When the reaction O-H* + HfCl4 → O-HfCl3* + HCl at a full inhibitor layer of (dimethylamino)trimethylsilane (bound by SiMe3(NMe2) + H* → SiC3H9* + C2H7N; 2.8 per nm²), less one molecule per cell, on amorphous SiO2 surface bearing 4.1 OH groups per nm² (1.45 nm² supercell) is calculated with r²SCAN+rVV10 (remark: one patch of a glass that a learned potential made; the slab has a lower form), the Bader partial charge on the reacting O atom in the transition-state structure is -1.47 e, the Bader partial charge on the reacting H atom in the transition-state structure is 0.49 e, the Bader partial charge on the reacting Hf atom in the transition-state structure is 2.51 e and the Bader partial charge on the reacting Cl atom in the transition-state structure is -0.54 e.